DFT results

Task: estimate the HSE06 result for Pd-site Pb in Pd$_{3}$In (space group Pm$\bar{3}$m) (1 of 24 replaced).
Answer: substitution energy E$_{sub}$ -0.67 eV

Task: estimate the GGA-PBEsol result for C-site Ge in Zr$_{8}$C$_{3}$N$_{4}$O (space group R$\bar{3}$m) (1 of 6 replaced).
Answer: substitution energy E$_{sub}$ 3.57 eV

Q: What does GGA-PBEsol give for Hf-site Ti (next to 5 Hf, 4 Rh and 4 Zr) in ordered Hf$_{1.5}$Zr$_{0.5}$Rh (space group P4mm) (1 of 12 replaced)?
A: The substitution energy E$_{sub}$ is 0.16 eV.

Q: What does PET-OMAD-S (machine-learned potential) give for Au-site Ag in La$_{2}$Ni$_{4}$AuSb$_{3}$ (space group P$\bar{4}$m2) (1 of 4 replaced)?
A: The substitution energy E$_{sub}$ is 0.44 eV.

Q: What does BEEF-vdW give for Si-site Sn (4-fold site) in Ca$_{2}$CuZn$_{4}$Si$_{3}$ (space group C222) (1 of 9 replaced)?
A: The substitution energy E$_{sub}$ is -0.15 eV.

Q: What does r²SCAN give for Ge-site As (6-fold site) in titanite-type CaGe$_{2}$O$_{5}$ (space group C2/c) (1 of 8 replaced)?
A: The substitution energy E$_{sub}$ is 3.24 eV.

Task: estimate the HSE06 result for Ga-site Zn (site 3 of 4) in ordered GaAs$_{0.5}$Sb$_{0.5}$ (space group Pmn2$_{1}$) (1 of 16 replaced).
Answer: substitution energy E$_{sub}$ 0.69 eV

Task: estimate the MACE-MPA-0 (machine-learned potential) result for Li substituting for Mg (site 1 of 2) in Mg3Pt12Au (space group P4/mmm) (1 in 6).
Answer: substitution energy E$_{sub}$ 0.84 eV